Simulation summary

Crystal, Functional, Work of separation per unit area [J m⁻²], Closest atomic contact across the interface [Å], Interface dipole [eV]
rhombohedral KLaS2 (10-14)/tetragonal SnO2 (101) interface, r2SCAN+rVV10, 0.959, 2.40, -1.78